Formula  Space group  Method  Undoped Seebeck coefficient α at 900 K (scattering rate ∝ DOS) [μV/K]
Ba2AgCuS2F2  P-4m2  r²SCAN + SOC  -1038
Ca3C3Se  P-6m2  HSE06 + SOC  727